DFT results

GFN1-xTB (tight binding) predicts that orthorhombic Mo₃SnS₄Se₄ (#25) (remark: doubtful: it relaxed to a cell whose proportions differ from the given one's by over 8%) has a volume of 19.1 Å³/atom. DFT-LDA gives tetragonal TiWO₅ (#107) (lattice parameters set to SnWO₅ values) a theoretical smallest direct gap of 0.489 eV.